Pt2As (space group Immm), same cell size and shape as Ni2As | HSEsol | electronic DOS in a window of about ±0.2 eV centered on the Fermi energy 0.277 states/eV per atom | average Fermi velocity 9.598 10⁵ m/s
RhYC2 (space group Amm2), +1% axial strain in the [010] direction | OFR2 | electronic DOS in a window of about ±0.2 eV centered on the Fermi energy 0.203 states/eV per atom | strain-induced change in total energy 0.803 meV per atom | uniaxial stress (+ tensile, − compressive) 2.083 GPa
D03 AlCu3, +0.75% axial strain in the [111] direction | r2SCAN+D3(BJ) | electronic DOS in a window of about ±0.2 eV centered on the Fermi energy 0.252 states/eV per atom | average Fermi velocity 12.27 10⁵ m/s | strain-induced change in total energy 0.600 meV per atom | uniaxial stress (+ tensile, − compressive) 2.223 GPa
Al4CuPtY2 (space group Amm2) | DFT-HSE06 | electronic DOS in a window of about ±0.2 eV centered on the Fermi energy 0.206 states/eV per atom
Sn3SSe3Te2 (space group P3m1) | DFT (LDA) | electronic DOS in a window of about ±0.2 eV centered on the Fermi energy 0.332 states/eV per atom
Ru2Sc3Si (space group P4/mmm) | HISS | electronic DOS in a window of about ±0.2 eV centered on the Fermi energy 0.298 states/eV per atom
Cr2Mn3Al (space group P4/mmm), +1.5% biaxial strain in the (001) plane | DFT-HSE06 | electronic DOS in a window of about ±0.2 eV centered on the Fermi energy 0.198 states/eV per atom | strain-induced change in total energy 9.215 meV per atom | average in-plane stress (tensile positive) 8.727 GPa
L10 IrTa, +1% axial strain in the [100] direction | DFT-r2SCAN | electronic DOS in a window of about ±0.2 eV centered on the Fermi energy 0.709 states/eV per atom | average Fermi velocity 6.501 10⁵ m/s | strain-induced change in total energy 1.871 meV per atom | uniaxial stress (+ tensile, − compressive) 3.690 GPa